Crystal; Symmetry; Case; Method; Remark; Result
GeSb2SeTe3; R3m; -; PET-MAD-S 1.6 (machine-learned potential); -; lowest optical phonon at the zone centre (negative if imaginary) -48.79 cm⁻¹
InGaAl2Sb4; P3m1; biaxially strained by -2% in the (0001) plane; PBEsol; -; lowest optical phonon at the zone centre (negative if imaginary) 20.98 cm⁻¹
Pb4SnS5; Immm; -; PET-OMAD-S (machine-learned potential); -; lowest optical phonon at the zone centre (negative if imaginary) -70.27 cm⁻¹
ScGaN2; R-3m; -; PBEsol; -; "lowest optical phonon at the zone centre (negative if imaginary) 134.1 cm⁻¹; mean electronic relative permittivity 8.990; long-wavelength refractive index (mean over directions) 2.998; birefringence (extraordinary less ordinary index) -0.063"
Hf2Si3C5; P3m1; -; PET-OMAD-S+D3(BJ) (machine-learned potential); -; lowest optical phonon at the zone centre (negative if imaginary) 24.38 cm⁻¹
AlTaO4; C2/c; -; PET-OMat-S (machine-learned potential); doubtful; lowest optical phonon at the zone centre (negative if imaginary) 158.9 cm⁻¹
Mo2Ti2CN3; Pmm2; -; PET-MAD-S 1.6 (machine-learned potential); -; lowest optical phonon at the zone centre (negative if imaginary) -91.96 cm⁻¹
In2AlGaSe6; P1; -; MACE-MPA-0 (machine-learned potential); -; lowest optical phonon at the zone centre (negative if imaginary) 36.75 cm⁻¹
In2SeS; R3m; -; PBE+D3; -; lowest optical phonon at the zone centre (negative if imaginary) 42.50 cm⁻¹
ScLaCrGa6; F-43m; -; PET-OMat-S (machine-learned potential); -; lowest optical phonon at the zone centre (negative if imaginary) 77.94 cm⁻¹
LaAl2; Fd-3m; on the lattice of ScAl2; PW91; -; lowest optical phonon at the zone centre (negative if imaginary) 134.9 cm⁻¹
In4TeSeS2; P3m1; -; SevenNet-l3i5+D3(BJ) (machine-learned potential); -; lowest optical phonon at the zone centre (negative if imaginary) 17.87 cm⁻¹
Ta2ReRu; Fm-3m; -; PBEsol; -; lowest optical phonon at the zone centre (negative if imaginary) 154.8 cm⁻¹
cubic KCdF3; Pm-3m; -; PBEsol; -; "lowest optical phonon at the zone centre (negative if imaginary) -46.26 cm⁻¹; mean electronic relative permittivity 2.344"
InBPSb; R3m; -; r2SCAN; -; lowest optical phonon at the zone centre (negative if imaginary) 68.61 cm⁻¹
CdLiBi; P4/nmm; on the lattice of MgLiBi; PET-OMat-S (machine-learned potential); -; lowest optical phonon at the zone centre (negative if imaginary) 15.73 cm⁻¹
W3ReS6Se2; P3m1; -; GFN1-xTB (tight binding); doubtful: it relaxed to a cell whose proportions differ from the given one's by over 8%; lowest optical phonon at the zone centre (negative if imaginary) 13.94 cm⁻¹
Al2AsSb; R3m; +3% strain applied along the [11-20] axis; LDA; -; lowest optical phonon at the zone centre (negative if imaginary) 57.84 cm⁻¹
SrBiO2I; Cmcm; -1% strain applied along the [100] axis; PET-OMAD-S (machine-learned potential); -; lowest optical phonon at the zone centre (negative if imaginary) 47.31 cm⁻¹
omega-titanium; -; P = 2 GPa; PBEsol; -; lowest optical phonon at the zone centre (negative if imaginary) 138.0 cm⁻¹
WNi2Al; Fm-3m; -; PET-OMAD-S (machine-learned potential); -; lowest optical phonon at the zone centre (negative if imaginary) 139.1 cm⁻¹
NbTlAlAs2; P-4m2; -; PET-OMat-S (machine-learned potential); -; lowest optical phonon at the zone centre (negative if imaginary) 38.83 cm⁻¹
Fe2Pt3Ni3; P-4m2; -; EAM (force field); -; lowest optical phonon at the zone centre (negative if imaginary) 87.27 cm⁻¹
HfVTaN3; P3m1; -; PET-OMat-S (machine-learned potential); -; lowest optical phonon at the zone centre (negative if imaginary) 94.90 cm⁻¹